DFT results

According to transition-state theory on optB88-vdW//r2SCAN+rVV10 (no better than guessing on published processes), the initial uptake of tricarbonyl(1,3-cyclohexadiene)ruthenium after the inhibitor butanal (100 Pa; a full layer wherever it stays) on bare TiN(100) versus amorphous SiO2 with 4.1 OH per nm² (precursor at 10 Pa) (remark: r2SCAN+rVV10 missed its lab check on sticking probabilities; first steps on ideal surfaces, not a film's selectivity; one patch of a glass that a learned potential made; the limits are for a further step that takes 1 s or no time; the slab has a lower form; this approach missed its lab check on selectivity; uptake on SiO2 may be too low; uptake on TiN(100) may be too low) has a lower limit of log10 of the uptake rate on TiN(100) over that on SiO2 (150 °C) of -53.9, a lower limit of log10 of the uptake rate on TiN(100) over that on SiO2 (250 °C) of -43.8, a lower limit of log10 of the uptake rate on TiN(100) over that on SiO2 (350 °C) of -36.9, a upper limit of log10 of the uptake rate on TiN(100) over that on SiO2 (150 °C) of -45.4, a upper limit of log10 of the uptake rate on TiN(100) over that on SiO2 (250 °C) of -35.3 and a upper limit of log10 of the uptake rate on TiN(100) over that on SiO2 (350 °C) of -30.1.